Calculations on Ba6Pb2Bi in I4mm with PBEsol yield a volume per atom of 45.1 Å³/atom. With r2SCAN+rVV10, we obtain for Na2GeSeCl2 in Pmn21 a volume per atom of 22.4 Å³/atom.